Computed values

rutile SnO2 [P42/mnm], Mg on Sn's site, charge -1, spin 1/2, about Cs symmetry by DD-PBE0 on HSE06 geometries => net unpaired spin on all magnesium atoms combined 0.00 electrons, net unpaired spin on all oxygen atoms combined 1.02 electrons, net unpaired spin on all tin atoms combined -0.01 electrons
B1 magnesium oxide, vacancy on the Mg sublattice, charge state -1, S = 1/2, approximately C_4v symmetry by PBEsol on HSE06 geometries (remark: HSE06, which gave the structure, may spread the hole too far) => net unpaired spin on all magnesium atoms combined -0.01 electrons, net unpaired spin on all oxygen atoms combined 1.01 electrons
beta-silicon nitride, pair made of a vacancy on the N sublattice and a Mg atom occupying a Si lattice site, q = 0, S = 1/2, 3-fold coordinated N site with a mean Si–N distance of 1.73 Å, approximate Cs symmetry by r²SCAN on HSE06 geometries (remark: this charge is never the stable one) => net unpaired spin on all magnesium atoms combined 0.11 electrons, net unpaired spin on all nitrogen atoms combined 0.35 electrons, net unpaired spin on all silicon atoms combined 0.54 electrons
alpha-quartz SiO2 [P3221], Mg on Si's site next to a vacancy of O, charge +1, spin 1/2, about C1 symmetry by r²SCAN on HSE06 geometries (remark: HSE06, which gave the structure, may spread the hole too far) => net unpaired spin on all magnesium atoms combined -0.01 electrons, net unpaired spin on all oxygen atoms combined 1.02 electrons, net unpaired spin on all silicon atoms combined -0.01 electrons
wurtzite ZnO [P63mc], Mg on Zn's site next to a vacancy of Zn, charge +1, spin 3/2, about Cs symmetry by DD-PBE0 on HSE06 geometries => net unpaired spin on all magnesium atoms combined 0.00 electrons, net unpaired spin on all oxygen atoms combined 2.94 electrons, net unpaired spin on all zinc atoms combined 0.07 electrons